Simulation summary

beta-trisilicon tetranitride, Rh-for-Si substitution, charge -2, spin 3/2, about Cs symmetry, nucleus: N with 2 Si at 1.64 to 1.65 Å and 1 Rh at 2.00 Å, 2.0 Å from the atom with the most spin / HSE06 hybrid DFT / principal ¹⁴N hyperfine value (smallest in size) 4.64 MHz / principal ¹⁴N hyperfine value (middle in size) 7.41 MHz / principal ¹⁴N hyperfine value (largest in size) 9.92 MHz / core-polarization part of the isotropic ¹⁴N hyperfine coupling -2.42 MHz
amorphous indium zinc oxide with an atomic In:Zn ratio of 1:3, O atom (bonded to 2 In and 1 Zn; 3.86 Å from the defect) at an O vacancy (charge +2; the missing O was bonded to 1 In and 3 Zn; nearest metals Zn at 2.3 Å, Zn at 2.3 Å, Zn at 2.5 Å, In at 2.5 Å and Zn at 3.1 Å) / LAK on r2SCAN geometries (remark: such values missed their lab check; a learned potential made the glass; includes a lasting rearrangement of the glass) / quadrupole coupling C_Q of ¹⁷O 5.15 MHz